Computed values

We ran HSE06 on a (010)-oriented CuNiZr₂ surface (P2₁/m) (6.2 Å slab) and found that its calculated band gap is 0.00 eV.
When CuNiRhTa (I4̄m2) is calculated with LDA, the calculated band gap is 0.00 eV.
We ran r²SCAN on Al₂Pd₄Mg₃ (P3̄m1) and found that its calculated band gap is 0.00 eV.
When AlGaIn₂O₆ (R3̄) is calculated with evGW0@r2SCAN, the calculated band gap is 3.94 eV.
When Al₄In₂CdLa (P4/mmm) is calculated with GGA-PBEsol, the calculated band gap is 0.00 eV.
We ran GGA-PBEsol on a (010)-oriented WTi surface (Cmme) (9.1 Å slab) and found that its calculated band gap is 0.00 eV.
When Ni₃PtFe₂Mn₄ (P4mm) is calculated with PBEsol+DMFT, the calculated band gap is 0.00 eV.
We ran HSE06 on a (100)-oriented AgCa₂ surface (I4/mmm) (3.7 Å slab) and found that its calculated band gap is 0.00 eV.